Computed values

| formula | symmetry | theory | density of states within about 0.2 eV of the Fermi level [states/eV per atom] | mean Fermi velocity [10⁵ m/s] | elastic constant C11 [GPa] | elastic constant C12 [GPa] | elastic constant C44 [GPa] |
|---|---|---|---|---|---|---|---|
| Ag2 Pb1 | No. 225 | PBE | 0.416 | 10.03 | 42.18 | 49.09 | -7.53 |